First-principles data

[r2SCAN meta-GGA] HfNiB [Pnma]: bulk modulus = 215 GPa
[r2SCAN meta-GGA] ScWC2 [I41/amd]: bulk modulus = 278 GPa
[r2SCAN meta-GGA] TaCuS₃ [No. 11]: bulk modulus = 34 GPa
[r2SCAN meta-GGA] GaNbHfC [No. 160]: bulk modulus = 166 GPa
[r2SCAN meta-GGA] AuCaGe [No. 187]: bulk modulus = 66 GPa
[r2SCAN meta-GGA] RhAsS [P213]: bulk modulus = 155 GPa
[r2SCAN meta-GGA] Al₂RhRe₂ [No. 139], no spin: bulk modulus = 253 GPa
[r2SCAN+rVV10] CsAg4BaTe4 [P4/mmm]: bulk modulus = 35 GPa
[r2SCAN+rVV10] SrSe₂O₅ [No. 2]: bulk modulus = 38 GPa
[r2SCAN+rVV10] K2HgBr4 [Fd-3m]: bulk modulus = 19 GPa
[r2SCAN meta-GGA] Al₂ZnNi₃ [No. 164], no spin: bulk modulus = 174 GPa
[r2SCAN meta-GGA] UO₂Cl₂ [No. 62]: bulk modulus = 28 GPa
[r2SCAN+rVV10] BiTlMg [No. 62]: bulk modulus = 35 GPa
[r2SCAN meta-GGA] UO₃ [No. 63]: bulk modulus = 61 GPa
[r2SCAN+rVV10] In2Po2Te [Imm2]: bulk modulus = 26 GPa
[DFT (PBE)] NaI [No. 186]: bulk modulus = 10 GPa; vs measured: NaI (cubic, Fm-3m): bulk modulus = 15 GPa (polycrystal, 293 K)
[r2SCAN meta-GGA] AgSrGe [No. 194], no spin: bulk modulus = 49 GPa
[r2SCAN meta-GGA] Mg₂CaP₂ [No. 164]: bulk modulus = 61 GPa
[r2SCAN meta-GGA] Na2TiGeO5 [P4/nmm]: bulk modulus = 94 GPa
[r2SCAN meta-GGA] Pd₂Rh₂Gd₂P₃ [No. 119]: bulk modulus = 149 GPa
[r2SCAN+rVV10] InAcTl₂Te₄ [No. 121]: bulk modulus = 30 GPa
[r2SCAN meta-GGA] ScNi2CuZn2 [P6/mmm]: bulk modulus = 133 GPa
[r2SCAN+rVV10] VRbS₂ [No. 15]: bulk modulus = 21 GPa
[r2SCAN meta-GGA] Dion–Jacobson layered perovskite Ta₂LaCsO₇: bulk modulus = 86 GPa